Simulation summary

interstitial O near the interface of amorphous ZrO2 on amorphous SiO2, 0.4 Å into the amorphous ZrO2 from interface 1, bonded to 1 O + 1 Zr at charge +2, bonded to 1 Si + 1 Zr at charge -2 by HISS (remark: one site in one model; includes a wider rearrangement of the stack; not converged with the cell's size; the same calculation in HSE06 missed its lab check) -> (+1/0) charge transition level above the VBM of amorphous ZrO2 1.70 eV, (0/-2) charge transition level above the VBM of amorphous ZrO2 1.84 eV